Computed values

1. Ni2AlSi2 (P-3m1, No. 164): r²SCAN mean atomic volume 12.5 Å³ per atom